Within PBEsol, from the optical spectrum, cubic Laves phase SrPd₂ (wavelength: 633, thickness: 10) is found to have a plasma energy of the free electrons of 3.10 eV.
Within r²SCAN, infinite-layer CaCuO₂ is found to have a volume of 12 Å³ per atom.
MgCuSn (space group F-43m) (compare: mixture) was studied in PBEsol against the same mixture, where its energy in PBEsol above the mixture of its competing phases equals -42 meV per atom.
Ba₂PbHfO₆ (space group R3̄) was studied in r2SCAN, under hydrostatic pressure, where its bulk modulus under hydrostatic pressure equals 146 GPa.
TaWN₂ (space group P6̄m2) was studied in GGA-PBEsol, where its resistivity at 300 K equals 27 μΩ cm.
LiTi₃N₄ (space group Cmmm) was studied in PET-OMAD, where its rise of pressure for each kelvin at fixed volume and 300 K by a learned potential equals 5.21 MPa/K.
Within r2SCAN+rVV10, antiperovskite Sr₃SbN is found to have a net magnetic moment of 0.0 μB per atom.
Within HSE06, CrSeBr (space group Pmmn) is found to have a calculated least direct gap of 1.07 eV.